Computed values

LDA predicts that ordered InP$_{0.2}$As$_{0.8}$(100) surface [I$\bar{4}$m2] (8.6 Å thick) (remark: doubtful: it includes the strain energy of another functional's geometry) has a surface energy of 0.7 J/m2.
PBEsol gives the (11-20) surface of InGa2Al2As5 [R3m] (6.1 Å film) a surface energy of 0.7 J/m2.
MACE-MPA-0 (machine-learned potential) gives In1 O3 Sc1(100) surface [C2/m] (23.0 Å thick) a surface energy of 0.9 J/m2.
LDA predicts that C11b FeAl$_2$(100) surface (7.4 Å thick) (remark: doubtful) has a surface energy of 2.9 J/m2.
r²SCAN gives Ge2 Pt1 Zr1(100) surface [Pmn2$_1$] (4.1 Å thick) (remark: doubtful: it includes the strain energy of another functional's geometry) a surface energy of 1.2 J/m2.
revPBE gives C1 N3 Nb2 V2(010) surface [Cm] (7.6 Å thick) (remark: doubtful: it includes the strain energy of another functional's geometry) a surface energy of 2.2 J/m2.
LDA predicts that Ni1 P2 Zr1(100) surface [P4/nmm] (7.2 Å thick) (remark: doubtful: it includes the strain energy of another functional's geometry) has a surface energy of 1.9 J/m2.
r2SCAN+D3(BJ) predicts that ordered Cd$_{0.5}$Zn$_{0.5}$Te(11$\bar{2}$0) surface [P3m1] (8.8 Å thick) (remark: doubtful: it includes the strain energy of another functional's geometry) has a surface energy of 0.3 J/m2.